formula	space group	case	functional	remark	result
Al	Fm-3m	cleavage along a (111) plane doped with Cu at Al sites, 3.63 Cu per nm² or 1 per 4 primitive cells of the plane, neutral cell, cut between atomic planes 2.30 Å apart	RPBE on rescaled r2SCAN geometries	not checked against measurements	relaxed work of separation (both faces together) 1.528 J/m²
the reaction Al(CH3)F2* → AlF2* + CH3* on Rh(211)	-	-	rev-vdW-DF2	this method puts whole depositions too far uphill	reaction energy (each species adsorbed separately) -0.54 eV
the gas-phase reaction Ti(NMe2)(OMe)3 → Ti(OMe)3 + NMe2	-	-	r2SCAN-D4//PBE0-D3(BJ)	not checked against measurements	bond dissociation enthalpy at 298 K 294.3 kJ/mol
amorphous AlF3	-	reaction AlBr2* + F* + HBr(g) → AlBr3* + HF(g) at a top Al atom (originally bonded to 5 F), 1.39 nm² cell	RPBE//r2SCAN+rVV10	not checked against measurements; a state may be metastable; one site of one small amorphous model	reaction energy of the ligand's uptake 1.27 eV
phosphorus-doped Si3Ge (space group P-4m2) at a dopant concentration of 1.5×10²¹ cm⁻³ (12.5% of the germanium sites)	-	ordered alloy, periodic array of neutral dopants, at the undoped r2SCAN lattice, no spin-orbit coupling	TASK on r2SCAN geometries	not checked against measurements	dopant scattering potential for electrons (rms matrix element times cell volume, between states 1.14 Å⁻¹ apart and 0.20 eV from the band edge) 22 eV Å³
MoSi2	I4/mmm	randomly placed Si vacancies, 5.8 per 100 lattice sites, or 9% of the Si sites	LDA on PBEsol geometries	-	density of states at the Fermi level 0.47 states/(eV atom)
Ag in place of one Si atom 2.6 Å below the Si-terminated MnP-type RhSi(011) surface	-	axes b < a < c	r2SCAN+rVV10 on rescaled rev-vdW-DF2 geometries	the same calculation in rev-vdW-DF2 missed its lab check on pure metals	substitution energy (Ag taken from solid Ag, Si returned to solid Si) 3.53 eV; segregation energy (from the like site 4.2 Å deep, negative if this site is favored) -0.14 eV
a shorted capacitor of tetragonal (P4mm) PbTiO3 (001) between Pt(001) electrodes	-	17 cation planes thick, ending in TiO2, fcc Pt strained to fit the film, abrupt single-domain model, with Sn in place of all the outermost cations at its top interface	LDA on r2SCAN+rVV10 geometries	not checked against measurements; carriers spilled into the film in r2SCAN+rVV10, so barriers and fields reflect a pinned band edge, not the interface; such voltages were far off in lab checks, mostly with the wrong sign	built-in voltage (top electron barrier minus bottom, at zero displacement field) 0.68 V
an isolated pair of neutral Nb and Au atoms	-	lowest electronic state found	scalar-relativistic r2SCAN	-	energy of the next electron configuration found above the lowest (0.35 Å apart) 0.61 eV; energy of the next electron configuration found above the lowest (0.4 Å apart) 0.19 eV; energy of the next electron configuration found above the lowest (0.45 Å apart) 0.49 eV; energy of the next electron configuration found above the lowest (0.5 Å apart) 0.53 eV; energy of the next electron configuration found above the lowest (0.6 Å apart) 0.01 eV; energy of the next electron configuration found above the lowest (0.7 Å apart) 0.47 eV
a-InZnO (In:Zn = 1:1)	-	In atom (bonded to 5 O and 1 H; to 6 O without the defect; 2.20 Å from the defect) at an O vacancy holding one H (charge +1; as H on metal; the missing O was bonded to 2 In and 1 Zn; nearest metals In at 2.0 Å, Zn at 2.1 Å, In at 2.2 Å, In at 3.1 Å and Zn at 3.7 Å)	HSE06 on r2SCAN geometries	such values missed their lab check, which had only other elements; a learned potential made the glass	quadrupole coupling C_Q of ¹¹⁵In 257 MHz
single Hf atom on freestanding pristine monolayer 1H-MoS2	-	-	HSE06+rVV10 on r2SCAN+rVV10 geometries	not checked against measurements; a trap on the path costs more to leave; assumes that the spin changes freely	barrier to pass through the sheet from where it lands 1.99 eV
transition state in the aqueous cleavage of the Ge-H bond of GeH2(SiH3)-H (a cluster model of SiGe) by water	-	3 further explicit waters, in pure water, direct path with no adduct; at this point: Ge-O forms, Ge-H breaks and 4 H transfers	ωB97M-V/SMD//B3LYP-D4	-	Ge-H Wiberg bond order (bond to the leaving group) 0.53; intrinsic atomic orbital charge on the central Ge 0.42 e; intrinsic atomic orbital charge on the leaving H -0.30 e; Ge-O Wiberg bond order (forming bond) 0.37
a-InZnO (In:Zn = 1:2)	-	Zn atom (bonded to 4 O; 4.00 Å from the defect) at an O vacancy (charge +2; the missing O was bonded to 3 In and 1 Zn; nearest metals In at 2.3 Å, Zn at 2.5 Å, In at 2.7 Å, In at 3.2 Å and In at 3.3 Å)	LAK on r2SCAN geometries	such values missed their lab check; a learned potential made the glass; the sign means little, as η is near 1	quadrupole coupling C_Q of ⁶⁷Zn 18.1 MHz
bare ruthenium(0001)	-	reaction Ru(tmm)(CO)3 → C7H5O3Ru* + H* (by C-H scission; Ru(tmm)(CO)3 = tricarbonyl(trimethylenemethane)ruthenium) at a full inhibitor layer of trimethylamine (bound by NMe3 → C3H8N* + ½ H2; 3.2 per nm²), 1.57 nm² cell, gas at 10 Pa	transition-state theory on r2SCAN+rVV10	not checked against measurements; with estimated vibrations	Arrhenius activation energy of the reaction from the adsorbed state (250 °C) 1.07 eV; log10 of the prefactor of the reaction from the adsorbed state in s⁻¹ (250 °C) 12.5; log10 of the rate constant of the reaction from the adsorbed state in s⁻¹ (250 °C) 2.1; log10 of the reverse rate constant in s⁻¹ (250 °C) 7.8; log10 of the reaction probability per collision (250 °C) -9.8
polar orthorhombic (Pca21) ZrO2 with Ti on 6.25% of the cation sites	-	(111) film at -2% biaxial strain, one quasi-random Zr30Ti2O64 cell, uniform polarization reversal with oxygen crossing the cation planes, through Pbcm	r2SCAN+rVV10	-	mean travel of the anions relative to the cations 0.661 Å; effective charge of an anion over its travel -2.02 e
gaseous Ir(thd)	-	name: (2,2,6,6-tetramethyl-3,5-heptanedionato)iridium	ωB97M-V without VV10//ωB97X-D3(BJ)	not checked against measurements	mean static electronic polarizability 28.3 Å³
amorphous mixed oxide of indium, gallium and zinc in the atomic proportions 1:1:4	-	In atom (with a share of the trapped electrons; neighbours O at 2.07, 2.09 and 2.27 Å; nearest metal Zn at 2.45 Å; 4.27 Å from the defect) at interstitial H (charge -1; as a hydroxyl; nearest metals Ga at 2.5 Å, Zn at 2.6 Å, Zn at 2.6 Å, In at 2.6 Å and Zn at 2.7 Å)	LAK on r2SCAN geometries	such values missed their lab check, which had only other elements; a learned potential made the glass; it may ionize in a larger cell; metals trap two of the electrons, and in HSE06 such forms are almost never as stable as charge +1	quadrupole coupling C_Q of ¹¹⁵In -485 MHz; field-gradient asymmetry η 0.64
low-density amorphous structure of InGaZnO4 at 4.75 grams per cubic centimetre	-	O atom (bonded to 1 In and 3 Zn at 1.97 to 2.12 Å), defect-free, quenched sample 2	r2SCAN with semicore states	such values missed their lab check; a learned potential made the glass	quadrupole coupling C_Q of ¹⁷O -2.26 MHz
Pd2Si	P-62m	free-standing 0.96 nm diameter [0001] nanowire, 18 atoms per repeat, as Pd12Si6, 300 K, current along the wire	PBEsol + non-self-consistent spin-orbit coupling on rescaled r2SCAN geometries	not checked against measurements	ballistic conductance (Fermi level shifted by -0.2 eV) 5.58 G₀; ballistic conductance (Fermi level shifted by -0.1 eV) 6.56 G₀; ballistic conductance (Fermi level shifted by +0.1 eV) 5.22 G₀; ballistic conductance (Fermi level shifted by +0.2 eV) 5.05 G₀
the reaction NHN* → N2* + H* on Mo(321)	-	-	RPBE//rev-vdW-DF2	not checked against measurements	reaction energy (each species adsorbed separately) -0.96 eV
initially adsorbate-free β-Si3N4(0001) surface in a rearranged configuration, with N atoms replaced at an areal density of 4.0 nm⁻², each by 3 Cl	-	reaction N(surface) + 3/2 Cl2(g) → 3 Cl(surface) + 1/2 N2(g), 1.50 nm² cell	RPBE//r2SCAN+rVV10	not checked against measurements; a rebuilt layer, which a real surface needn't reach; its edge-sharing tetrahedra may be unusually reactive	mean reaction energy (from zero up to this coverage) -4.42 eV
TiO2 (anatase, 8 f.u.) with Ti partially replaced by 1 Sc and 1 Sb	-	lowest arrangement found, stress-free, space group Cm, the ideal anatase cell's axes a ≤ b	PBEsol	not checked against measurements; includes local shifts around the defects	mean polar displacement of Ti along a 0.000 Å; mean polar displacement of Ti along b 0.001 Å; mean polar displacement of Ti along c 0.012 Å
the gas-phase dissociative electron attachment e⁻ + BiF3 → BiF2⁻ + F	-	-	PBE0-D3(BJ)//ωB97X-D3(BJ)	not checked against measurements; a ground state's spin is unsure	thermochemical threshold energy at 0 K 2.52 eV
Si2H6 adsorbed on hydroxylated wurtzite ZnO(10-10), with 3.0 terminal OH, 3.0 bridging OH and 3.0 H2O per nm²	-	coverage 0.75 per nm², intact	r2SCAN+rVV10	not checked against measurements	adsorption energy (negative if bound) -0.49 eV
ZrO2 with the monoclinic P21/c structure, La acceptors on 12.5% of the cation sublattice, O-site vacancies (3.12%) providing charge compensation	-	clamped to the polar phase's (001) plane at -2% biaxial strain, in its own lowest orientation, one quasi-random Zr28La4O62 cell	PBEsol	not checked against measurements	mean static permittivity (at fixed strain) 23.0; static permittivity normal to the film (at fixed strain, with its long axis along the film's normal and its twofold axis in the film's plane) 19.9; mean optical permittivity 5.22; lowest principal static permittivity (at fixed strain) 19.5; middle principal static permittivity (at fixed strain) 22.0; highest principal static permittivity (at fixed strain) 27.6
gaseous tris(N,N'-diisopropylformamidinato)indium (In(iPr-fmd)3)	-	N atom (bonded to 2 C and In; one of 6 alike), isolated molecule	r2SCAN on r2SCAN+rVV10 geometries	-	Bader charge of N (ground state) -1.36 e; Bader charge of N (with the core hole, counting its charge) -1.23 e; range of the initial-state N 1s shifts over the like atoms (highest less lowest) 0.08 eV
V_O in an a-SiO2 stack with W(110) electrodes on both sides and 1.8 excess O/nm²	-	1.7 Å from the electrode's outer plane at interface 1, at a site bonded to 1 Si + 2 W, 8.8×10¹³ per cm²	PBEsol	one site in one model	number of Bader electrons that the electrode gains from the defect 0.39
F⁻ attack on Si(OH)3-H in water with cleavage of the Si–H bond	-	3 further explicit waters, etchant at 1 mol/L, associative path	ωB97M-V/SMD//B3LYP-D4	this method missed its lab check	Gibbs energy barrier at 25 °C (largest rise from the reactants or any minimum reached first) 73.9 kJ/mol; log10 of the Eyring rate per bond in s⁻¹ (25 °C, 1 mol/L of etchant) -0.1; log10 of the second-order Eyring rate constant per bond in L mol⁻¹ s⁻¹ (25 °C, dilute limit) -0.1
α-cristobalite SiO2(101) surface with 4.9 single silanol groups per nm²	-	band of the bend of OH bonded to Hf and Si (mixed with the bend of OH bonded to Si; motion of the slab's own bonds; the higher in wavenumber of 2 such; 2 modes per cell) at the reacting site before the step Hf-O-H* + HfCl4 → Hf-O-HfCl3* + HCl (earlier: HfCl4 binds at O-H and loses Cl as HCl, then H2O replaces the grafted group's Cl with OH, releasing HCl (three times)), 1.6 nm² cell	PBEsol	not checked against measurements; rough, from few k-points	infrared intensity (per cell, summed over both in-plane directions) 440 km/mol
Br_Ir in IrAl(110) (Al/Ir-terminated, site depth 4.4 Å)	-	-	r2SCAN+rVV10 on rescaled rev-vdW-DF2 geometries	the same calculation in rev-vdW-DF2 missed its lab check on pure metals	substitution energy (Br taken from gaseous HBr minus ½ H2, Ir returned to solid Ir) 6.78 eV
Mo(110)/monoclinic HfO2(010)/Mo(110) heterostructure with 5.6 added O atoms per nm² and Si replacing one Hf atom	-	3.1 Å from the electrode's outer plane at interface 1, in the monoclinic HfO2, at a site bonded to 7 O, 9.4×10¹³ per cm²	LAK	one site in one model; includes another atom's leaving its site; not checked against measurements	formation energy at the electrode's Fermi level (against Si and hcp Hf) 3.53 eV
amorphous HfO2 surface bearing 6.7 OH groups per nm²	-	reaction OH* + MeSH → SMe* + H2O (MeSH = methanethiol), 1.19 nm² cell, gas at 10 Pa	transition-state theory on ωB97M-V//r2SCAN+rVV10	r2SCAN+rVV10 missed its lab check on sticking probabilities; an unconfirmed saddle; one patch of a glass that a learned potential made; the product isn't quite the equation's; the saddle may be that of another motion; with estimated vibrations	log10 of the net rate per site in s⁻¹, ignoring competing reactions (150 °C) 1.7; log10 of the net rate per site in s⁻¹, ignoring competing reactions (250 °C) 2.0; log10 of the net rate per site in s⁻¹, ignoring competing reactions (350 °C) 2.0; log10 of the net rate per site in s⁻¹, ignoring competing reactions (450 °C) 1.9